First-principles data

- wurtzite Al0.67Sc0.33N with 8.33% Ca and 8.33% Ti on the cation sublattice, stress-free, one quasi-random Al24Sc16Ti4Ca4N48 cell, single domain: r2SCAN+rVV10 (remark: this method missed its lab check; uncertain, as one strain is very soft) d31 piezoelectric coefficient -14.5 pm/V, d15 piezoelectric coefficient -2.1 pm/V